DFT results

Compound, Space group, Method, Remark, Energy of formation [eV/atom]
Mn2CoGa, P4mm, DFT (PBEsol), doubtful, -0.2
Ta2AgPdAl2, C2/m, r2SCAN+rVV10, -, -0.2
Zr5Cd, P4/mmm, r2SCAN meta-GGA, -, 0.0
ZnNi2In, P4/mmm, HSE06 hybrid DFT, -, -0.2
CsLaSeTe, R3m, MS-B86bl, -, -1.7
Sn4S2SeTe, P4mm, DFT (PBEsol), -, -0.4
Cd3Mg3S4Te2, P3m1, HSE06 hybrid DFT, -, -1.0
SrCo2Sn2, I4/mmm, HSE06 hybrid DFT, -, 0.0